Calculations on TiOsIn2 in F-43m with BEEF-vdW yield a V/N of 18.1 Å³ per atom.
Calculations on Ga3AlN3P in P3m1 with r²SCAN+SOC yield a V/N of 13.0 Å³ per atom.